| Crystal | Space group | Case | Method | Remark | Result |
|---|---|---|---|---|---|
| Si0.5Ge0.5(100)-(2×1), with one H on each dimer atom | - | etch step (*Ge)(*GeH)(*Si)SiH + H2O(g) → (*GeH)(*Si)SiH(OH) + *GeH (H2O breaking the Si-Ge back bond), at the Si that starts bonded to H at 1.49, Si at 2.36, Ge at 2.40 and Ge at 2.45 Å, whose 2.40 Å bond breaks, 1.22 nm² cell | transition-state theory on rev-vdW-DF2//r2SCAN+rVV10 | r2SCAN+rVV10 missed its lab check on barriers; one random arrangement of the alloy | log10 of the rate of crossing the barrier in s⁻¹ (from the gas at 1 Torr, per free site, 25 °C) -16.0; log10 of the rate of crossing the barrier in s⁻¹ (from the gas at 1 Torr, per free site, 250 °C) -8.2; log10 of the rate of crossing the barrier in s⁻¹ (from the gas at 1 Torr, per free site, 600 °C) -3.9; log10 of the rate constant of crossing the barrier in s⁻¹ (from the adsorbed state, 25 °C) -10.3; log10 of the rate constant of crossing the barrier in s⁻¹ (from the adsorbed state, 250 °C) -1.3 |
| cubic Al (aluminum) | Fm-3m | F at an interstitial site (F_i), ground-state site, F–Al coordination number 4, fluorine uptake from HF with H2 evolution | PBEsol on rescaled r2SCAN geometries | not checked against measurements | solution energy (without zero-point energy) 0.68 eV; solution energy (with zero-point energy from r2SCAN) 0.61 eV |
| [Ga(NH3)5(H2O)]3+ in water | - | octahedrally coordinated, singlet spin state | ωB97M-V/SMD//B3LYP-D4 with no outer waters | - | intrinsic atomic orbital charge on Ga 1.28 e; mean intrinsic atomic orbital charge per ammonia ligand 0.30 e; intrinsic atomic orbital charge on the water ligand 0.21 e; intrinsic atomic orbital charge on the most positive H 0.442 e |
| the gas-phase dissociation RhMeF⁻ → RhMe⁻ + F | - | - | ωB97M-V//ωB97X-D3(BJ) | not checked against measurements | dissociation energy at 0 K 5.10 eV |
| rock salt Al0.83Sc0.17N with Ga on 8.33% of the cation sites | - | stress-free, one quasi-random Al36Sc8Ga4N48 cell | r2SCAN+rVV10 | - | effective coordination number of N 5.9; mean bond length of N 2.063 Å |
| NbNiP | Pnma | r2SCAN structure, axes b < a < c | HSE06 + Boltzmann transport with a constant mean free path | the same calculation in r2SCAN missed its lab check; the mean Hall coefficient's sign depends on the scattering that is assumed | ordinary weak-field Hall coefficient at 295 K (negative if electron-like) (field along a) 22.4 ×10⁻¹⁰ m³/C; ordinary weak-field Hall coefficient at 295 K (negative if electron-like) (field along b) 24.6 ×10⁻¹⁰ m³/C; ordinary weak-field Hall coefficient at 295 K (negative if electron-like) (field along c) -33.0 ×10⁻¹⁰ m³/C; ordinary weak-field Hall coefficient at 295 K (negative if electron-like) (averaged over directions) 4.67 ×10⁻¹⁰ m³/C |
| monoclinic HfZrO4 (HZO) | Pc | Cu replacing Hf (CuHf), polar orthorhombic phase, Hf and Zr in alternate (001) planes, charge -2, spin 1/2, about C1 symmetry, nucleus: Zr with 7 O at 2.02 to 2.37 Å, 3.62 Å from the atom with the most spin | PBEsol on HSE06 geometries | hardly checked against measurements for such a metal; the isotropic part lacks core polarization | axial ⁹¹Zr hyperfine coupling b (A∥ = a + 2b) -0.46 MHz |
| OSG (SiCOH) with a Si-CH2-Si to Si-O-Si ratio of 1:3 (Si32C16O48H32 cell) | - | reaction Si-O + HCl → Si-Cl + H-O of one molecule with one Si-O bond, representative scissile bond of 1.63 Å, attacked Si center bearing 3 O and 1 C, departing O 2-fold coordinated by Si with a bond angle of 140° | transition-state theory on r2SCAN+rVV10 | not checked against measurements; the glass is a bond-switching model; the attacked bond doesn't fully break; no tunnelling or back reaction | log10 of the prefactor in s⁻¹ (including the zero-point term, 900 °C) 12.0 |